Computed values

[hybrid DFT (HSE06)] orthorhombic BaSrCuP2 (#36), (001) plane strained biaxially by +2%, remaining dimensions unchanged: calculated band gap = 0.00 eV
[hybrid DFT (HSE06)] CuZnAs (P63mc) (remark: doubtful): calculated band gap = 0.26 eV
[hybrid DFT (HSE06)] orthorhombic BaCaCdSb2 (#36), [100] axis strained uniaxially by +3%: calculated band gap = 0.52 eV
[revM06] PbTaNO2 (Imma): calculated band gap = 3.54 eV
[DFT-PBEsol] cubic NpP (#221): calculated band gap = 0.00 eV
[OFR2] rock-salt SnTe, [001] axis strained uniaxially by -2.4%: calculated band gap = 0.00 eV; vs observed: unstrained SnTe (Fm-3m): band gap = 0.18 eV
[DFT (r2SCAN)] Cu2CdHfSe2Te2 (Fmm2), on the lattice of Cu2CdTiSe2Te2: calculated band gap = 0.94 eV
[PBEsol+DMFT] monoclinic CuPtCo2O4 (#10): calculated band gap = 0.00 eV
[DFT (r2SCAN)] rhombohedral In4BNP4 (#160), lattice fixed to that of Ga4BNP4: calculated band gap = 0.00 eV
[hybrid DFT (HSE06)] cubic perovskite KYbF3 (remark: 4f levels left out): calculated band gap = 8.51 eV
[WC] orthorhombic Al4CO4 (#36): calculated band gap = 3.91 eV
[AK13] AlGa4NP4 (P1): calculated band gap = 2.47 eV